DFT results

compound & space group & theory & bulk modulus [GPa] \\
\hline
ScZrW₄ intermetallic & F4̄3m, cubic & PBEsol & 212 \\
barium lanthanum titanium oxide (BaLaTi₂O₆) & P4/mmm, tetragonal & MACE-MPA-0 (machine-learned potential) & 177 \\
PdCu₄ intermetallic & I4/m, tetragonal & MACE-MPA-0 (machine-learned potential) & 142 \\
IrPt₂Al₂ intermetallic & P3̄m1, trigonal & PBEsol & 203 \\